Calculated properties

When tetragonal Ca₂EuZn₂Ga [I4/mmm] is calculated with DFT-r2SCAN, the ΔE_mix vs. P4/mmm Ca₃Zn₂Ga and P4/mmm Eu₃Zn₂Ga is -7.848 meV per atom, the Poisson's ratio from the Hill-averaged bulk and shear moduli is 0.223, the polycrystalline longitudinal elastic wave velocity v_l is 3.897 km s⁻¹, the transverse sound velocity v_t of the polycrystalline aggregate is 2.325 km s⁻¹ and the elastic-constant Debye temperature T_D is 262.6 K.